{"compound": "AgHg2AlTe4", "space_group": "I-42m", "method": "PET-MAD-S 1.6+D3(BJ) (machine-learned potential)", "elastic constant C44 [GPa]": 18.75, "Poisson's ratio (Hill average)": 0.370, "longitudinal speed of sound in a polycrystal [km/s]": 3.047, "transverse speed of sound in a polycrystal [km/s]": 1.384, "elastic Debye temperature [K]": 145.6}
{"compound": "Hf2Zn2Ga", "space_group": "P4/mbm", "method": "SevenNet-l3i5 (machine-learned potential)", "elastic constant C44 [GPa]": 59.26, "Poisson's ratio (Hill average)": 0.385}
{"compound": "SrMgAg2In2", "space_group": "P-3m1", "method": "PET-OMat-S (machine-learned potential)", "elastic constant C44 [GPa]": 13.06, "Poisson's ratio (Hill average)": 0.324, "longitudinal speed of sound in a polycrystal [km/s]": 3.231, "transverse speed of sound in a polycrystal [km/s]": 1.649, "elastic Debye temperature [K]": 186.9}
{"compound": "LaIr2GeP", "space_group": "P4/nmm", "method": "PET-OMat-S (machine-learned potential)", "elastic constant C44 [GPa]": 84.30, "Poisson's ratio (Hill average)": 0.322, "longitudinal speed of sound in a polycrystal [km/s]": 4.634, "transverse speed of sound in a polycrystal [km/s]": 2.375, "elastic Debye temperature [K]": 302.9}
{"compound": "CuZnO2", "space_group": "P3m1", "method": "SevenNet-l3i5 (machine-learned potential)", "elastic constant C44 [GPa]": 16.11, "Poisson's ratio (Hill average)": 0.435}
{"compound": "Nb8Ni", "space_group": "I4/mmm", "method": "PET-OMat-S (machine-learned potential)", "elastic constant C44 [GPa]": 30.85, "Poisson's ratio (Hill average)": 0.400, "longitudinal speed of sound in a polycrystal [km/s]": 5.225, "transverse speed of sound in a polycrystal [km/s]": 2.136, "elastic Debye temperature [K]": 277.1}
{"compound": "Sr2PtAl", "space_group": "R3m", "method": "MACE-MPA-0 (machine-learned potential)", "elastic constant C44 [GPa]": 7.23, "Poisson's ratio (Hill average)": 0.327, "longitudinal speed of sound in a polycrystal [km/s]": 2.723, "transverse speed of sound in a polycrystal [km/s]": 1.381, "elastic Debye temperature [K]": 142.2}
{"compound": "Ga2AlBAs4", "space_group": "R3m", "method": "SevenNet-0 (machine-learned potential)", "elastic constant C44 [GPa]": 24.94, "Poisson's ratio (Hill average)": 0.309, "Vickers hardness (empirical estimate) [GPa]": 4.363, "longitudinal speed of sound in a polycrystal [km/s]": 4.696, "transverse speed of sound in a polycrystal [km/s]": 2.469, "elastic Debye temperature [K]": 298.5}
{"compound": "Ta6CrGa", "space_group": "Pm-3", "method": "r²SCAN", "elastic constant C44 [GPa]": 81.43, "largest spin moment on one atom [μB]": 2.487, "Poisson's ratio (Hill average)": 0.282, "longitudinal speed of sound in a polycrystal [km/s]": 4.659, "transverse speed of sound in a polycrystal [km/s]": 2.567, "elastic Debye temperature [K]": 330.8}
{"compound": "HfIr2In", "space_group": "I4/mmm", "method": "PET-MAD-S 1.6 (machine-learned potential)", "elastic constant C44 [GPa]": 108.9, "Poisson's ratio (Hill average)": 0.286, "longitudinal speed of sound in a polycrystal [km/s]": 4.529, "transverse speed of sound in a polycrystal [km/s]": 2.480, "elastic Debye temperature [K]": 321.1}
{"compound": "Cs2NbCl4Br2", "space_group": "I4/mmm", "method": "PET-OMat-S (machine-learned potential)", "elastic constant C44 [GPa]": 4.14, "highest zone-centre vibration of the computed cell [cm⁻¹]": 295.8, "Poisson's ratio (Hill average)": 0.337, "longitudinal speed of sound in a polycrystal [km/s]": 1.891, "transverse speed of sound in a polycrystal [km/s]": 0.938, "elastic Debye temperature [K]": 95.48}
{"compound": "ordered Cd0.5Zn0.5PbAs2", "space_group": "I-4", "method": "PET-OMAD-S (machine-learned potential)", "elastic constant C44 [GPa]": 26.76, "highest zone-centre vibration of the computed cell [cm⁻¹]": 222.9, "Poisson's ratio (Hill average)": 0.315, "longitudinal speed of sound in a polycrystal [km/s]": 3.358, "transverse speed of sound in a polycrystal [km/s]": 1.746, "elastic Debye temperature [K]": 192.0}
{"compound": "Au3Ag2", "space_group": "P4/m", "method": "EAM (force field)", "elastic constant C44 [GPa]": 48.86, "Poisson's ratio (Hill average)": 0.392, "longitudinal speed of sound in a polycrystal [km/s]": 3.431, "transverse speed of sound in a polycrystal [km/s]": 1.445, "elastic Debye temperature [K]": 190.0}
{"compound": "CrRh2", "space_group": "P-62m", "method": "MACE-MPA-0 (machine-learned potential)", "elastic constant C44 [GPa]": 99.23, "Poisson's ratio (Hill average)": 0.306, "longitudinal speed of sound in a polycrystal [km/s]": 6.048, "transverse speed of sound in a polycrystal [km/s]": 3.198, "elastic Debye temperature [K]": 449.3}
{"compound": "Y2ScZn", "space_group": "P4mm", "method": "PET-OMAD-S (machine-learned potential)", "elastic constant C44 [GPa]": 39.79, "Poisson's ratio (Hill average)": 0.250, "longitudinal speed of sound in a polycrystal [km/s]": 4.210, "transverse speed of sound in a polycrystal [km/s]": 2.432, "elastic Debye temperature [K]": 276.5}
{"compound": "VTa2NbC4", "space_group": "R-3m", "method": "PET-MAD-S 1.6 (machine-learned potential)", "elastic constant C44 [GPa]": 201.9, "Poisson's ratio (Hill average)": 0.230, "longitudinal speed of sound in a polycrystal [km/s]": 6.394, "transverse speed of sound in a polycrystal [km/s]": 3.785, "elastic Debye temperature [K]": 567.8}
{"compound": "LiFeHf2O6", "space_group": "R3", "method": "MACE-MPA-0 (machine-learned potential)", "elastic constant C44 [GPa]": 44.75, "highest zone-centre vibration of the computed cell [cm⁻¹]": 662.7, "Poisson's ratio (Hill average)": 0.309, "longitudinal speed of sound in a polycrystal [km/s]": 5.190, "transverse speed of sound in a polycrystal [km/s]": 2.730, "elastic Debye temperature [K]": 400.8}
{"compound": "ordered Cd0.25Zn0.75Se0.5Te0.5", "space_group": "P3m1", "method": "SevenNet-0 (machine-learned potential)", "elastic constant C44 [GPa]": 13.97, "Poisson's ratio (Hill average)": 0.346, "longitudinal speed of sound in a polycrystal [km/s]": 3.476, "transverse speed of sound in a polycrystal [km/s]": 1.687, "elastic Debye temperature [K]": 185.6}
{"compound": "MoAlSb", "space_group": "I4mm", "method": "SevenNet-0 (machine-learned potential)", "elastic constant C44 [GPa]": 6.05, "Poisson's ratio (Hill average)": 0.428, "longitudinal speed of sound in a polycrystal [km/s]": 4.332, "transverse speed of sound in a polycrystal [km/s]": 1.539, "elastic Debye temperature [K]": 200.5}
{"compound": "ordered Hf0.25Zr0.75Se2", "space_group": "R-3m", "method": "rev-vdW-DF2", "elastic constant C44 [GPa]": 3.56, "energy of mixing from ZrSe2 and HfSe2 in the R-3m structure [meV/atom]": 0.436, "Poisson's ratio (Hill average)": 0.289}
{"compound": "Ru2Cu7Al3", "space_group": "P3m1", "method": "PET-MAD-S 1.6 (machine-learned potential)", "elastic constant C44 [GPa]": 34.08, "Poisson's ratio (Hill average)": 0.357}
{"compound": "Na3Ba3AsSb2", "space_group": "P-62m", "method": "PET-MAD-S 1.6 (machine-learned potential)", "elastic constant C44 [GPa]": 23.60, "Poisson's ratio (Hill average)": 0.219, "longitudinal speed of sound in a polycrystal [km/s]": 3.545, "transverse speed of sound in a polycrystal [km/s]": 2.127, "elastic Debye temperature [K]": 216.5}
{"compound": "FeCo5Pd2", "space_group": "P3m1", "method": "MACE-MPA-0 (machine-learned potential)", "elastic constant C44 [GPa]": 47.54, "Poisson's ratio (Hill average)": 0.333, "longitudinal speed of sound in a polycrystal [km/s]": 5.219, "transverse speed of sound in a polycrystal [km/s]": 2.610, "elastic Debye temperature [K]": 376.8}
{"compound": "ordered Cs1.5Rb0.5KSb", "space_group": "P3m1", "method": "PET-MAD-S 1.6+D3(BJ) (machine-learned potential)", "elastic constant C44 [GPa]": 6.25, "Poisson's ratio (Hill average)": 0.224, "longitudinal speed of sound in a polycrystal [km/s]": 2.410, "transverse speed of sound in a polycrystal [km/s]": 1.437, "elastic Debye temperature [K]": 129.6}